Simulation summary

PBEsol predicts that the Zr_Y defect in LaYO3 (No. 148) (1 in every 6 substituted) has a net spin moment of the cell of 0.955 μB and a largest spin moment on one atom of 0.074 μB. r2SCAN predicts that the Sn_Y defect in YAP (YAlO3) (1 in every 8 substituted) has a net spin moment of the cell of 1 μB and a largest spin moment on one atom of 0.245 μB. PBEsol gives the Zn_Mn defect in Ca3MnNiO6 (No. 167) (1 in every 4 substituted) (remark: not the ground state; doubtful: the moment doesn't fit the electron count, so bands are partly filled on this k-mesh) a net spin moment of the cell of 17.77 μB and a largest spin moment on one atom of 2.381 μB. PBEsol+D3(BJ)+U gives the Si_P defect in α-CuP2O4H4 (with 25% silicon) a net spin moment of the cell of 1 μB and a largest spin moment on one atom of 0.723 μB. DSH predicts that the Cd_Ni defect in BaNiO3 (No. 186) (1 in every 6 substituted) has a net spin moment of the cell of 2 μB and a largest spin moment on one atom of 1.073 μB. vdW-DF2 predicts that the Hg_Li defect in RbLiCrO4 (No. 173) (1 in every 6 substituted) has a net spin moment of the cell of 1 μB and a largest spin moment on one atom of 0.281 μB. TASK predicts that the neutral Cu_i defect in LaMnSbO6 (No. 149) (27-atom supercell) has a net spin moment of the cell of 10 μB and a largest spin moment on one atom of 3.309 μB. rVV10 gives the Sn_As defect in As2O3 (No. 5) (1 in every 12 substituted) a net spin moment of the cell of 1 μB and a largest spin moment on one atom of 0.132 μB. r2SCAN+D3(BJ)-ATM gives the La_Ba defect in BaSF (No. 12) (1 in every 8 substituted) a net spin moment of the cell of 1 μB and a largest spin moment on one atom of 0.421 μB. PBEsol predicts that the neutral Cs_i defect in CsRbH2 (No. 123) (32-atom supercell) has a net spin moment of the cell of 0.969 μB and a largest spin moment on one atom of 0.060 μB. r2SCAN gives the Pb_Ga defect (site 2 of 4) in In2Ga4P5As (No. 156) (with 6.25% lead) (remark: doubtful: the moment doesn't fit the electron count, so bands are partly filled on this k-mesh) a net spin moment of the cell of 0.602 μB and a largest spin moment on one atom of 0.072 μB. BEEF-vdW predicts that the Sc_Ti defect in MgZrTiO5 (No. 36) (1 in every 6 substituted) has a net spin moment of the cell of 0.999 μB and a largest spin moment on one atom of 0.360 μB. mBEEF gives the neutral V_Na defect in K2NaBi (No. 194) (32-atom supercell) a net spin moment of the cell of 1.001 μB and a largest spin moment on one atom of 0.141 μB. PBEsol+D3 gives the I_Te defect (site 2 of 6) in CsSiTe3 (No. 9) (1 in every 24 substituted) a net spin moment of the cell of 1 μB and a largest spin moment on one atom of 0.358 μB. PBEsol gives a neutral Sc vacancy in a sheet of Sc2CF2 (35-atom cell) (remark: doubtful) a net spin moment of the cell of 1 μB. TM predicts that the Al_Pb defect in Sr2CaPbSe4 (No. 10) (1 in every 4 substituted) has a net spin moment of the cell of 1 μB and a largest spin moment on one atom of 0.246 μB.